compound & space group & system & functional & remark & result \\
\hline
In2GaAlN4 & I-4 & - & PW91 & - & E_f -0.58 eV atom⁻¹ \\
SnGeSiO6 & P2 & - & rigid-ion Morse (force field) & - & lowest Γ-point phonon frequency excluding acoustic modes (imaginary reported as negative) -38.49 1/cm \\
K3NaFeCl6 & R-3m & - & DFT (LDA) & - & magnetic moment per atom 0.36 μB/atom \\
Cs2AgYF6 & P4/mmm & P4/mmm order with 33% unlike pairs & DFT-HSE06 & - & computed electronic band gap 2.65 eV \\
Al2PbSnO6 & P4/mmm & - & MACE-MPA-0 (machine-learned potential) & without LO-TO splitting & highest Γ-point phonon frequency 779 1/cm \\
WCrSi4 & Cmmm & (001) in-plane biaxial strain of +1.6% & DFT (LDA) & - & cell parameter a 4.499 Å; lattice constant b 7.763 Å; lattice parameter c 4.394 Å; mass density 7.534 g/cm^3; avg. NN distance rNN 2.531 Å; d_min(Si–first shell) 2.504 Å \\
In2Ga3SbAs4 & R3m & - & SCAN & doubtful: it includes the strain energy of another functional's geometry & E_f -0.25 eV atom⁻¹ \\
In2AlGaMg2O8 & Pm & - & SevenNet-l3i5 (machine-learned potential) & - & volume per atom 11.8 A^3/atom \\
ordered Mg0.4Zn0.6O & Imm2 & (010) in-plane biaxial strain of -3% & DFT-r2SCAN & - & hole effective mass mh* harmonically averaged over directions 1.321 m_0; energy difference ΔE with respect to the unstrained lattice 15.35 meV/atom; mean in-plane normal stress in the tension-positive convention -6.660 GPa \\
hcp thulium & - & (0001) in-plane biaxial strain of +1.5% & DFT (LDA) & doubtful: the result may have an error that comes from the set-up or the analysis & mean density of states in a window of roughly ±0.2 eV centred on EF 10.59 states/eV per atom; mean magnitude of the group velocity on the Fermi surface 0.346 10⁵ m/s; spin polarisation in the vicinity of the Fermi level -91.10 % \\
VSnTe4 & P2/m & - & HSEsol & - & highest spin moment of any atom 1.853 μ_B \\
InGaAl2Sb4 & Pmm2 & external pressure of 4 GPa & r²SCAN+D4 & - & me* 0.15 m_0 \\